Simulation summary

PdPt2Bi2 [R-3m]
functional: r2SCAN+rVV10
volume: 21.1 Å³ per atom

TiNiSb [F$\bar{4}$3m, No. 216], (331) slab
functional: r²SCAN
surface energy: 1.23 J/m²

In$_2$GeTe [I$\bar{4}$2d, No. 122]
functional: derived from HSE06, and from the study of doping limits (r2SCAN+rVV10, against HSE06's band edges)
span between the two doping limits: 0.75 eV

Sr$_3$Pd$_2$Bi$_3$ [Cmcm, No. 63], (010) slab
functional: r²SCAN
surface energy: 0.45 J/m²